Calculated properties

Within DFT (r2SCAN), Ba2Ir7O18 (P-1, triclinic) is found to have a Ba 5p orbital occupancy per atom of 5.9, a DOS-weighted average of E − E_F over occupied Ba 5p states of -11.68 eV, an Ir 5d orbital occupancy per atom of 6.6, a DOS-weighted average of E − E_F over occupied Ir 5d states of -4.02 eV, an O 2p orbital occupancy per atom of 4.9 and a DOS-weighted average of E − E_F over occupied O 2p states of -4.69 eV.
Within DFT (r2SCAN), stannite CuZn2GaSe4 (I-42m) is found to have a Cu 3d orbital occupancy per atom of 9.8, an occupied Cu 3d band center relative to the valence band maximum of -1.42 eV, a Zn 3d orbital occupancy per atom of 10, an occupied Zn 3d band center relative to the valence band maximum of -7.12 eV, a Ga 4s orbital occupancy per atom of 1.0 and an occupied Ga 4s band center relative to the valence band maximum of -7.94 eV.
BaPt2Ga4 (Immm, orthorhombic) was studied in DFT (r2SCAN), where its Ba 5p orbital occupancy per atom equals 5.9, its DOS-weighted average of E − E_F over occupied Ba 5p states equals -13.21 eV, its Pt 5d orbital occupancy per atom equals 9.0, its DOS-weighted average of E − E_F over occupied Pt 5d states equals -3.32 eV, its Ga 4s orbital occupancy per atom equals 1.2 and its DOS-weighted average of E − E_F over occupied Ga 4s states equals -6.49 eV.
Within DFT (r2SCAN), KTlSn2F6 (C2/c, monoclinic) is found to have a Sn 5s orbital occupancy per atom of 1.5, an occupied Sn 5s band center relative to the valence band maximum of -3.49 eV, a Sn 5p orbital occupancy per atom of 1.0, an occupied Sn 5p band center relative to the valence band maximum of -3.11 eV, a F 2p orbital occupancy per atom of 5.6 and an occupied F 2p band center relative to the valence band maximum of -3.67 eV.
C3H3KO3 (P21/c) was studied in r2SCAN+rVV10, where its O 2p orbital occupancy per atom equals 4.7 and its occupied O 2p band center relative to the valence band maximum equals -3.25 eV.
Within DFT (r2SCAN), BaNb3O7N (Cm) is found to have a Ba 5p orbital occupancy per atom of 5.9, an occupied Ba 5p band center relative to the valence band maximum of -11.64 eV, a Nb 4d orbital occupancy per atom of 2.6, an occupied Nb 4d band center relative to the valence band maximum of -4.29 eV, an O 2p orbital occupancy per atom of 4.9 and an occupied O 2p band center relative to the valence band maximum of -3.49 eV.
Within r2SCAN+rVV10, BaAcON (Pca21, orthorhombic) is found to have a Ba 5p orbital occupancy per atom of 5.8, an occupied Ba 5p band center relative to the valence band maximum of -12.64 eV, an Ac 6d orbital occupancy per atom of 1.5, an occupied Ac 6d band center relative to the valence band maximum of -1.91 eV, an Ac 5f orbital occupancy per atom of 0.4 and an occupied Ac 5f band center relative to the valence band maximum of -1.92 eV.
V3WRu2 (Cmmm, orthorhombic) was studied in DFT (r2SCAN), where its V 3d orbital occupancy per atom equals 3.8, its DOS-weighted average of E − E_F over occupied V 3d states equals -2.67 eV, its W 5d orbital occupancy per atom equals 5.1, its DOS-weighted average of E − E_F over occupied W 5d states equals -2.90 eV, its Ru 4d orbital occupancy per atom equals 7.3 and its DOS-weighted average of E − E_F over occupied Ru 4d states equals -3.54 eV.
Hf2NiIr3Si4 (P-4m2) was studied in DFT (r2SCAN), where its Hf 5d orbital occupancy per atom equals 3.0, its DOS-weighted average of E − E_F over occupied Hf 5d states equals -2.84 eV, its Ni 3d orbital occupancy per atom equals 8.8, its DOS-weighted average of E − E_F over occupied Ni 3d states equals -2.66 eV, its Ir 5d orbital occupancy per atom equals 8.1 and its DOS-weighted average of E − E_F over occupied Ir 5d states equals -3.79 eV.
Within DFT (r2SCAN), orthorhombic CsClO4 is found to have a Cs 5p orbital occupancy per atom of 6.0, an occupied Cs 5p band center relative to the valence band maximum of -5.16 eV, a Cl 3p orbital occupancy per atom of 1.4, an occupied Cl 3p band center relative to the valence band maximum of -7.00 eV, an O 2p orbital occupancy per atom of 4.7 and an occupied O 2p band center relative to the valence band maximum of -2.45 eV.
FeAl6Ge2 (P-62m, hexagonal) was studied in DFT (r2SCAN), where its Fe 3d orbital occupancy per atom equals 7.2, its DOS-weighted average of E − E_F over occupied Fe 3d states equals -2.06 eV, its Al 3p orbital occupancy per atom equals 1.9, its DOS-weighted average of E − E_F over occupied Al 3p states equals -4.70 eV, its Ge 4s orbital occupancy per atom equals 1.3 and its DOS-weighted average of E − E_F over occupied Ge 4s states equals -8.72 eV.
AuZn13 (C2/m, monoclinic) was studied in DFT (r2SCAN), where its Au 5d orbital occupancy per atom equals 9.7, its DOS-weighted average of E − E_F over occupied Au 5d states equals -6.28 eV, its Zn 3d orbital occupancy per atom equals 10 and its DOS-weighted average of E − E_F over occupied Zn 3d states equals -8.20 eV.
C9H13FN6O3 (P-1, triclinic) was studied in r2SCAN+rVV10, where its N 2p orbital occupancy per atom equals 3.8, its occupied N 2p band center relative to the valence band maximum equals -5.28 eV, its F 2p orbital occupancy per atom equals 5.2 and its occupied F 2p band center relative to the valence band maximum equals -6.41 eV.
Within DFT (r2SCAN), Ca4CmO(BO3)3 (Cm, monoclinic) is found to have a number of electrons in occupied 6d states per curium atom of 1.2, a centre of the filled Cm 6d band with respect to the valence band maximum of -3.16 eV, a number of electrons in occupied 5f states per curium atom of 7.1, a centre of the filled Cm 5f band with respect to the valence band maximum of -0.76 eV, a B 2p orbital occupancy per atom of 1.1 and an occupied B 2p band center relative to the valence band maximum of -4.92 eV.
Within DFT (r2SCAN), La6CoNiSn2 (I4/mmm) is found to have a La 5d orbital occupancy per atom of 2.2, a DOS-weighted average of E − E_F over occupied La 5d states of -1.94 eV, a La 4f orbital occupancy per atom of 0.2, a DOS-weighted average of E − E_F over occupied La 4f states of -1.64 eV, a Co 3d orbital occupancy per atom of 7.9 and a DOS-weighted average of E − E_F over occupied Co 3d states of -2.51 eV.
ScZnAl (P-6m2) was studied in DFT (r2SCAN), where its Sc 3d orbital occupancy per atom equals 2.1, its DOS-weighted average of E − E_F over occupied Sc 3d states equals -1.59 eV, its Zn 3d orbital occupancy per atom equals 9.9, its DOS-weighted average of E − E_F over occupied Zn 3d states equals -7.48 eV, its Al 3p orbital occupancy per atom equals 2.9 and its DOS-weighted average of E − E_F over occupied Al 3p states equals -2.64 eV.
C8H12Cl2N4Zn (P-1, triclinic) was studied in r2SCAN+rVV10, where its H 1s orbital occupancy per atom equals 0.7, its occupied H 1s band center relative to the valence band maximum equals -5.50 eV, its Cl 3p orbital occupancy per atom equals 5.7 and its occupied Cl 3p band center relative to the valence band maximum equals -1.12 eV.
MgSc2VO6 (P1) was studied in r2SCAN+U, where its Sc 3d orbital occupancy per atom equals 1.2, its occupied Sc 3d band center relative to the valence band maximum equals -3.96 eV, its V 3d orbital occupancy per atom equals 2.9, its occupied V 3d band center relative to the valence band maximum equals -3.58 eV, its O 2p orbital occupancy per atom equals 5.0 and its occupied O 2p band center relative to the valence band maximum equals -3.46 eV.
Within r2SCAN+rVV10, C10H11Cl5N2Re (P21/m, monoclinic) is found to have a C 2p orbital occupancy per atom of 2.7, an occupied C 2p band center relative to the valence band maximum of -5.32 eV, a Cl 3p orbital occupancy per atom of 5.5 and an occupied Cl 3p band center relative to the valence band maximum of -2.55 eV.
Within DFT (r2SCAN), ZrCu4ZnAl2 (R-3m, rhombohedral) is found to have a Zr 4d orbital occupancy per atom of 3.3, a DOS-weighted average of E − E_F over occupied Zr 4d states of -2.03 eV, a Cu 3d orbital occupancy per atom of 9.7, a DOS-weighted average of E − E_F over occupied Cu 3d states of -3.56 eV, a Zn 3d orbital occupancy per atom of 10 and a DOS-weighted average of E − E_F over occupied Zn 3d states of -7.76 eV.
Within DFT (r2SCAN), La3Ni3Al (Cmcm) is found to have an Al 3p orbital occupancy per atom of 2.2 and a DOS-weighted average of E − E_F over occupied Al 3p states of -2.29 eV.
Within DFT (r2SCAN), α-AgCuPO4 is found to have an Ag 4d orbital occupancy per atom of 9.9, an occupied Ag 4d band center relative to the valence band maximum of -1.43 eV, a Cu 3d orbital occupancy per atom of 9.2, an occupied Cu 3d band center relative to the valence band maximum of -2.45 eV, a P 3p orbital occupancy per atom of 1.1 and an occupied P 3p band center relative to the valence band maximum of -6.22 eV.
Ni2Pt (Pnma, orthorhombic) was studied in DFT (r2SCAN), where its Ni 3d orbital occupancy per atom equals 8.7, its DOS-weighted average of E − E_F over occupied Ni 3d states equals -2.19 eV, its Pt 5d orbital occupancy per atom equals 9.0 and its DOS-weighted average of E − E_F over occupied Pt 5d states equals -3.87 eV.
C10H14O5 (Cc, monoclinic) was studied in r2SCAN+rVV10, where its C 2p orbital occupancy per atom equals 2.6, its occupied C 2p band center relative to the valence band maximum equals -4.65 eV, its H 1s orbital occupancy per atom equals 0.7, its occupied H 1s band center relative to the valence band maximum equals -4.48 eV, its O 2p orbital occupancy per atom equals 4.4 and its occupied O 2p band center relative to the valence band maximum equals -3.47 eV.